## (110) CoFe₂Ni surface (Pmmm), 8.2 Å thick
DFT (PBE) results
E_vac − E_F: 4.83 eV

## dhcp Co (P63/mmc), (10-10) surface, 4.3 Å film
r2SCAN meta-GGA results
magnetic moment: 1.83 Bohr magnetons per atom

## (110) zinc-blende GaSb surface, 10.8 Å thick
rev-vdW-DF2 results
calculated energy gap: 0.34 eV
expt.: bulk GaSb (ZnS type, F-43m): band gap = 0.7 eV (298 K)

## (100) Li₂Sn₅ surface (P4/mbm), 15.2 Å thick
vdW-DF-cx results
E_vac − E_F: 3.59 eV

## (101̄0) NiRu surface (R3̄m), 6.1 Å thick
DFT (PBEsol) results
calculated energy gap: 0.00 eV

## Co4SiGe3 (Im-3m)
DFT (PBEsol) results
ΔE_f: -0.19 eV atom⁻¹

## GeNi₂Y₂, (100) thin film, ~8 Å thick, indexed on the ordered crystal's axes, outermost Ni replaced by Co
r2SCAN meta-GGA results
remark: doubtful
density of states within about 0.2 eV of the Fermi energy: 0.813 states/eV per atom

## GaInNSb (P3m1)
PET-OMat-S (machine-learned potential) results
remark: without LO-TO splitting
highest Γ-point phonon frequency: 496 cm⁻¹